Formula; System; Functional; Remark; Bader charge of the reacting Hf atom at the transition state [e]; Bader charge of the reacting F atom at the transition state [e]; Bader charge of the reacting Si atom at the transition state [e]; Bader charge of the reacting Cl atom at the transition state [e]
amorphous HfO2 with 6.7 F/nm²; ligand transfer F* + SiCl3(CH3) → Cl* + SiFCl2(CH3), which hands Cl to a top Hf atom (originally bonded to 5 F and 1 O), 1.19 nm^2 surface supercell; r2SCAN+rVV10; "one patch of a glass that a learned potential made; the surface is metastable, as it has a lower form"; 2.79; -0.84; 2.99; -0.70